DFT results

| Compound | Space group | Case | Theory | Remark | Result |
|---|---|---|---|---|---|
| AlMe2(OiPr) adsorbed on bare NiAl(110) | - | non-dissociative adsorption, θ = 1.08 nm⁻² | rev-vdW-DF2 | the same calculation in r2SCAN+rVV10 missed its lab check; counts from the monomer, though the vapour can be largely dimers | adsorption energy (negative if bound) -1.88 eV |
| fragmentation of gaseous SiHF$_{3}$⁺ to SiF$_{3}$⁺ and a neutral H atom | - | - | ωB97M-V//ωB97X-D3(BJ) | not checked against measurements | reaction energy for dissociation at 0 K 0.40 eV |
| asymmetric 73° grain boundary (-1 0 4)/(2 0 1) in D022 Al3Ti | - | - | r2SCAN | not checked against measurements | γ$_{GB}$ 1.15 J/m² |
| a free-standing (0001) film of 8 cation layers cut from layered hexagonal (P63/mmc) GaN | - | indexed on a 3.3 × 3.3 × 4.7 Å cell, bare | one-shot HSE06 on r2SCAN+rVV10 orbitals and geometries | not checked against measurements; the k-mesh can miss a band edge | ionisation energy (mean of both faces) 5.79 eV; mean electron affinity of the two faces 2.91 eV; calculated band-gap energy (counting any surface states) 2.9 eV |
| standard-density a-SiO$_{2}$ network prepared by the bond-switch technique | - | reaction Si-O + H2O → Si-OH + H-O of one molecule with one Si-O bond, one site picked for a low-lying product, d(Si–O) = 1.64 Å, ∠Si–O–Si = 143°, attacked Si bound to 4 O, leaving O to 2 Si | PBE0-D3(BJ) on r2SCAN+rVV10 geometries | not checked against measurements; the glass is a bond-switching model | pre-reactive complex energy relative to the separated reactants (free molecule and empty glass) -0.25 eV |
| amorphous indium gallium zinc oxide with an atomic ratio of In:Ga:Zn = 2:1:1 | - | O atom (bonded to 2 In and 1 Zn; 3.46 Å from the defect) at an O vacancy holding one H (charge -1; as H on metal; the missing O was bonded to 2 In and 1 Ga; nearest metals Ga at 1.5 Å, In at 1.7 Å, In at 2.3 Å, Ga at 3.8 Å and In at 3.9 Å) | HSE06 on r2SCAN geometries | such values missed their lab check; a learned potential made the glass; metals trap two of the electrons, and in HSE06 such forms are almost never as stable as charge +1; the sign means little, as η is near 1 | ¹⁷O quadrupole coupling C_Q (eQV_zz/h) -4.06 MHz |
| tetragonal tungsten silicide | I4/mmm, no. 139 | W vacancy (V$_\text{W}$) diffusion, host-atom diffusion | RPBE on r2SCAN geometries | not checked against measurements; a structure wasn't relaxed in its final electronic state; activation energies built on it missed their lab check | in-plane migration barrier, (001) plane 6.60 eV; upper bound on the migration barrier for three-dimensional diffusion 9.37 eV |
| SiCl$_{4}$ on clean amorphous Al$_{2}$O$_{3}$ | - | non-dissociative adsorption, θ = 0.90 nm⁻² | rev-vdW-DF2//r2SCAN+rVV10 | not checked against measurements; one small patch, and a learned potential made the glass; at best metastable, as a reacted form is lower in r2SCAN+rVV10 | adsorption energy (negative if bound) -0.56 eV |
| zinc-blende SiGe | F-43m | Y on Si's site, an ordered alloy, net spin 1 μB at charge 0 and 0 μB at charge -1 | HISS | such values missed their lab check | vertical emission energy for radiative electron capture at charge state 0 0.64 eV; E$_{abs}$ for electron photoemission to the conduction band from q = -1 (vertical) 0.97 eV; vertical emission energy for radiative capture of a hole by the defect in charge state -1 0.38 eV; vertical photoionisation energy for hole release from charge state 0 0.71 eV |
| one added water molecule (whole or as two hydroxyls) in amorphous In-Ga-Zn oxide (In:Ga:Zn = 3:2:1) | - | mean over sites beside voids | HSE06 | a learned potential made the glass; not checked against measurements, and a related check on crystals missed | energy difference ΔE (two hydroxyls minus intact molecule) -0.52 eV |
| Cl-covered InP(110) at a coverage of 5.4 Cl atoms/nm², starting from the clean surface | - | surface area of 1.47 nm² per cell | r2SCAN+rVV10 | a rebuilt layer, which a real surface needn't reach; this method missed its lab check on level shifts | vacuum-referenced VBM of the slab's upper half -6.96 eV; lowest unoccupied state in the upper half of the slab, referenced to the vacuum level -5.47 eV |
| tetragonal Pd$_{5}$InSe | P4/mmm, no. 123 | structure optimized with r2SCAN | LAK | - | average carrier speed at the Fermi level 4.41 ×10⁵ m/s |
| aqueous cleavage of the Si-O bond of Si(OH)-O at a corner of the cube Si8O12, whose other corners bear H (a cluster model of SiO2) by HF | - | associative attack at 1 molar etchant, with 3 more water molecules included explicitly | PBE0-D3(BJ)/SMD//B3LYP-D4 | this method missed its lab check | Gibbs energy change ΔG for forming the prereaction complex from the separated reactants at 25 °C 16.4 kJ/mol; ΔG(INT) vs. separated reactants (adduct, 25 °C) 33.2 kJ/mol; free energy of the second transition state (Si–O bond breaking and hydrogen transfer) with respect to the isolated reactants at 25 °C 62.5 kJ/mol; ΔG of the product complex vs. separated reactants (25 °C) 10.1 kJ/mol |
| Br in place of one Pt atom 4.0 Å below the Si-terminated PtSi(011) surface | - | axes b < a < c | rev-vdW-DF2 | this method missed its lab check on pure metals; metastable, as a structure with a displaced host atom lies over 1 eV lower | Br_Pt defect formation energy with chemical potentials fixed by gas-phase HBr minus ½ H$_{2}$ for Br and the elemental solid for Pt 5.09 eV |
| F segregant at the Ta-terminated Rh(111)/WC-type TaN(0001) coincidence interface | - | area per solute 1.00 nm², supercell with 16:13 surface cells, rotation angle 13.9°, in-plane strains in TaN of 1.5% and 1.5% | RPBE | the same calculation in r2SCAN missed its lab check; an idealized interface, with no sites tried inside the TaN; the conductor would break within itself first | change in ideal work of separation per segregant atom, Rice-Wang thermodynamic model, segregant on the TaN fracture surface (negative if embrittling) -3.19 eV |
| gas-phase reaction SiMe3(NHSiMe3) + HF → SiMe3F + SiMe3(NH2) | - | - | CCSD(T)//PBE0-D3(BJ) | not checked against measurements; the barrier from the reactants' complex may be much higher | one-step barrier height in enthalpy at 298 K with respect to the free reactants 53.6 kJ/mol |
| orthorhombic Hf$_{3}$Ni$_{2}$Si$_{3}$ | Cmcm, no. 63 | r2SCAN-relaxed structure, a < b < c | r2SCAN | - | specific Sharvin conductance, (001) plane 0.446 ×10¹⁵ S/m²; specific Sharvin conductance, (100) plane 0.315 ×10¹⁵ S/m²; specific Sharvin conductance, (010) plane 0.448 ×10¹⁵ S/m²; specific Sharvin conductance, (110) plane 0.345 ×10¹⁵ S/m²; specific Sharvin conductance, (101) plane 0.332 ×10¹⁵ S/m²; specific Sharvin conductance, (011) plane 0.442 ×10¹⁵ S/m² |
| an interstitial N2 molecule in amorphous InGaZnO4 (cooled at 3 K/ps) | - | at a site beside a void where it rests at charge 0 as an N2 molecule, with N bonded to no metal, and N bonded to no metal, Fermi level at the conduction band minimum, against N2 gas | HISS | a learned potential made the glass; not checked against measurements; without dispersion; one site in one model | E$_{f}$ (q = 0) 1.03 eV |
| gaseous MgO | - | name: magnesium monoxide | CCSD(T)//ωB97X-D3(BJ) | not checked against measurements | IP_vert 7.65 eV; IE_ad 7.61 eV; EA_ad 1.85 eV; vertical detachment energy of the anion 1.85 eV |
| gaseous WI | - | name: tungsten monoiodide | ωB97X-D3(BJ) | - | interatomic distance d(W-I) 2.586 angstrom |
| gas-phase reaction RhCl(CO)$_{2}$ + CH$_{3}$OH → Rh(CH$_{3}$O)(CO)$_{2}$ + HCl | - | - | collision-limit rate theory on PBE0-D3(BJ)//ωB97X-D3(BJ) | the same calculation in ωB97M-V missed its lab check on rates; no saddle was found, and the real rate may be far lower | log10 k$_{∞}$ at 100 °C (upper limit, k$_{∞}$ in cm³ molecule⁻¹ s⁻¹) -20.9; log10 k$_{∞}$ at 200 °C (upper limit, k$_{∞}$ in cm³ molecule⁻¹ s⁻¹) -18.6; log10 k$_{∞}$ at 300 °C (upper limit, k$_{∞}$ in cm³ molecule⁻¹ s⁻¹) -17.1; log10 k$_{∞}$ at 400 °C (upper limit, k$_{∞}$ in cm³ molecule⁻¹ s⁻¹) -16.0 |
| the gas-phase dissociative electron attachment e⁻ + SiHEt → SiEt⁻ + H | - | - | CCSD(T)//ωB97X-D3(BJ) | not checked against measurements | thermodynamic threshold energy at 0 K 2.29 eV |
| cubic aluminium | Fm$\bar{3}$m, no. 225 | (111) cleavage with Nb replacing Al atoms at the fracture plane, Nb coverage 3.63 atoms nm⁻² or 1 per 4 primitive 1×1 cells, no net cell charge, cleavage through a 2.30 Å interlayer gap | r2SCAN+rVV10 on r2SCAN geometries | not checked against measurements | change in unrelaxed cleavage energy per Nb atom with respect to the pristine crystal 0.55 eV; critical stress σ$_{c}$ for rigid cleavage, estimated at the r²SCAN peak-stress opening 15.9 GPa; relative change in maximum cleavage stress with respect to the pristine crystal, estimated at the separation where the r²SCAN traction peaks 13.5 % |
| cyclo-CH(SiCl)CHCHCHCH adsorption structure on CoSi(100) with Co/Si surface termination | - | - | rev-vdW-DF2 | - | longest C-C bond length in the adsorbate 1.52 angstrom |
| amorphous-phase Zn$_{2}$SiO$_{4}$ | - | reaction Si-O + H2O → Si-OH + H-O of one molecule with one Si-O bond, at one 1.62 Å bond picked as typical, with the attacked Si bonded to 4 O, and the leaving O to 1 Si and 2 Zn at angles of 120° and 141° to the bond, in the product | r2SCAN+rVV10 | a learned potential made the glass; other bonds change too; the attacked bond doesn't fully break | distance of the departing oxygen atom from the attacked silicon atom 1.68 angstrom; interatomic distance from the attacked Si center to the O of the reacting molecule 1.90 angstrom; interatomic distance between the reacting molecule's O and the migrating H 3.11 angstrom; O(leaving)–H(transferred) distance 1.02 angstrom |
| O-vacancy defect near the interface between Al$_{2}$O$_{3}$ and Ge(001) | - | 0.4 Å into the amorphous Al2O3 from interface 1, the upper (001) face of Ge against Al2O3, total charge +1, reaction: H in the O vacancy → the vacancy + H on a nearby anion | r2SCAN | one path at one site in one model; an end point may not be fully relaxed; may include a change elsewhere in the stack; not checked against measurements | E$_{a}$,fwd 2.08 eV |
| bare Rh(111) | - | O atom (bonded to Ru, and to 3 Rh of the surface) of intact adsorbed RuO4, coverage 1.01 per nm² | RPBE ΔSCF on r2SCAN+rVV10 geometries | its lab check passed, but had no case like this; partly dissociated, with a bond stretched by over 18%; at best metastable, as a reacted form is lower | binding energy E$_{b}$ of the oxygen 1s level with respect to the Fermi energy after calibration to one experimental line 529.82 eV |
| otherwise hydrogen-terminated Si(001) 2x1 surface | - | reaction Cl* + H* → HCl(g) (recombinative desorption) with one atom from each of two neighbouring top atoms that aren't dimerised (GeH-Cl and GeH-H), A = 2.36 nm² per surface cell | r2SCAN+rVV10 | the surface rearranged as it relaxed | TS distance between the Cl and H atoms that become bonded 1.97 angstrom; d(Ge–H) at the TS (bond cleaved) 1.78 angstrom; d(Ge–Cl) at the TS (bond cleaved) 3.23 angstrom; lower bound on ν$_{imag}$ at the transition state 605 cm-1 |
| two-atom system of uncharged Li and W in free space | - | head-on impact, CM-frame energies, lowest electronic state obtained | scalar-relativistic ωB97M-V | not checked against measurements | r$_{min}$ at 300 eV 0.533 angstrom; r$_{min}$ at 1000 eV 0.3487 angstrom; r$_{min}$ at 3000 eV 0.219 angstrom |
| HF$_{2}$⁻-mediated Y–O bond scission in the Y$_{2}$O$_{3}$ model cluster Y(OH)$_{2}$(H$_{2}$O)-OY(OH)$_{2}$(H$_{2}$O) in water | - | pathway with the entering group first bound to the metal, at 1 M etchant with 3 more explicit waters | ωB97M-V/SMD//B3LYP-D4 | this method missed its lab check; includes the metal's uptake of water; the metal may hold too few waters; forms with a further bridge, which can be much lower, were left out | Gibbs energy change ΔG for forming the prereaction complex from the separated reactants at 25 °C -61.3 kJ/mol; G(TS1) − G(separated reactants) for Y–F formation at 25 °C -45.2 kJ/mol; Gibbs free energy of the first intermediate (bond intact, new non-water ligand on the metal) relative to the separated reactants at 25 °C -109.5 kJ/mol; Gibbs energy of the Y–F bond-forming transition state (TS2) at 25 °C measured from the reactants at infinite separation -69.2 kJ/mol; ΔG of the second intermediate vs. separated reactants (bond intact, new ligand other than H2O on the metal, 25 °C) -129.7 kJ/mol; ΔG‡ for Y-O bond cleavage via TS3 measured from the separated reactants at 25 °C -84.9 kJ/mol |
| Mo(111) surface reaction step Al(CH$_{3}$)$_{2}$(s) + MoF$_{6}$(s) → Al(CH$_{3}$)$_{2}$F(s) + MoF$_{5}$(s), with (s) denoting an adsorbed surface species | - | - | optB88-vdW//rev-vdW-DF2 | the same calculation in rev-vdW-DF2 missed its lab check; a lower minimum lies just before the saddle; the top lies below the separated reactants or products | transition-state energy relative to the separately adsorbed reactants -1.02 eV |
| gas-phase reaction InMe2(OiPr) → InMe2 + OiPr | - | - | a collision-limit estimate on ωB97M-V//PBE0-D3(BJ) | not checked against measurements | log10 of the upper-bound first-order rate constant (s⁻¹) in the high-pressure limit at 200 °C -18.1; log10 of the upper-bound first-order rate constant (s⁻¹) in the high-pressure limit at 300 °C -11.5; log10 of the upper-bound first-order rate constant (s⁻¹) in the high-pressure limit at 400 °C -6.9 |